Simulation summary

Ag2BaGeS4(100)/La2O2S(0001) interface; r2SCAN+rVV10 with HSE06 band edges; hole barrier from Ag2BaGeS4 into La2O2S: 1.28 eV; electron barrier from La2O2S into Ag2BaGeS4: -1.17 eV